Computed values

HSE06-D3(BJ)//r2SCAN+rVV10 predicts that the reaction Al* + 3 F* + CH3SH(g) → AlF2(SCH3)(g) + HF(g) at the added Al atom (originally bonded to 5 F) on α-AlF3(01-12) with a single AlF3 ad-unit (surface area of 1.92 nm² per cell) (remark: r2SCAN+rVV10 missed its lab check on which materials etch) has an energy of the overall reaction per atom removed of 3.82 eV.
ωB97M-V//r2SCAN+rVV10 predicts that the reaction Zr* + 4 F* + 3 Hhfac(g) → ZrF(hfac)3(g) + 3 HF(g) at the added Zr atom (originally bonded to 6 F) on β-ZrF4(100) with one added ZrF4 unit (surface area of 1.54 nm² per cell) (remark: r2SCAN+rVV10 missed its lab check on which materials etch) has an energy of the overall reaction per atom removed of 1.41 eV.
r2SCAN+rVV10 gives the reaction Al* + 3 F* + 3 Zn(C2H5)2(g) → Al vacancy + Al(C2H5)3(g) + 3 ZnF(C2H5)(g) at a top Al atom (originally bonded to 3 F and 3 O) on fluorinated α-Al2O3(0001), θ(F) = 10.2 nm⁻² (1.37 nm² supercell with the surface rebuilt) (remark: this method missed its lab check on which materials etch; the starting site has a lower form; the surface has many rebuilt forms, and lower ones may exist) an energy of the overall reaction per atom removed of 7.04 eV.